When In3AlSb2As2 [Pmm2] is calculated with AM05, the enthalpy of mixing ΔH_mix from the Pmm2 end members In3AlSb4 and In3AlAs4 is 25.67 meV/atom.
We ran AM05 on In6Al2Sb5As3 [C2] and found that its enthalpy of mixing ΔH_mix from the Pmm2 end members In3AlSb4 and In3AlAs4 is 13.70 meV/atom.